Computed values

- Mo4SSe5Te2 (space group Pm, No. 6): PET-OMAD-S+D3(BJ) (machine-learned potential) VRH shear modulus G 43.32 GPa, E_VRH 107.6 GPa, ν (Hill average) 0.242
- rock-salt LaAs (space group Fm-3m, No. 225), (001) biaxial strain, ε = -2.4%: PBE+D3(BJ) (remark: without LO-TO splitting) maximum zone-center phonon frequency (no LO-TO splitting) 165 1/cm
- La5Si5I3 (space group C2/m, No. 12), -3% biaxial strain in (001), no Poisson relaxation: PBEsol average nearest-neighbor distance ⟨d_NN⟩ 2.806 Å, minimum first-shell coordination distance d_min of Si 2.340 Å, distance from silicon to the furthest atom in its first coordination sphere 2.424 Å
- TaNb3As2Bi2 (space group Pmm2): PBEsol min. optical phonon freq. at Γ (imag. as negative) 45.58 1/cm